First-principles data

r²SCANh run on tetragonal perovskite potassium niobate finished: computed E_g (direct) = 3.741 eV
PET-MAD-S 1.6 (machine-learned potential) run on AlAgSr (P-62m), using the SrAgIn cell parameters finished: B_0 = 34 GPa